{"compound": "amorphous SiO2 with 4.1 F/nm²", "system": "etch step (*O)2SiF2 + Cl(g) → (*O)SiClF2 + *O• (Cl• breaking the Si-O back bond, from the Si side), site with one Si atom initially bonded to two F (1.56, 1.58 Å) and two O (1.60, 1.61 Å), 1.45 nm² surface cell", "method": "HSE06-D3(BJ)//r2SCAN+rVV10", "remark": "not checked against measurements; one patch of a glass that a learned potential made; one site of one small amorphous model; the surface is metastable, as it has a lower form; without the halogen atom's spin-orbit coupling", "reactant adsorption energy before reaction (negative means binding) [eV]": -0.19, "energy of reaction, separated reactants to product [eV]": 1.18, "energy of reaction at the most stable site found, referenced to the separated reactants [eV]": 1.06}